Simulation summary

1. AlF5H2K2O (Cmcm), In replacing Al, 1 of 4 replaced: SCAN+rVV10 (remark: doubtful: it includes the strain energy of another functional's geometry) substitutional energy 5.1 eV